Computed values

Within r²SCAN+rVV10//rev-vdW-DF2, the reaction Ir(EtCp)(chd)* → Ir(cyclo[CH2CHCHCHCHCH])(EtCp)* + H* on Ir(100) (chd: 1,3-cyclohexadiene) (remark: the same calculation in rev-vdW-DF2 missed its lab check) is found to have an apparent activation energy relative to the gas-phase reactant of -1.29 eV.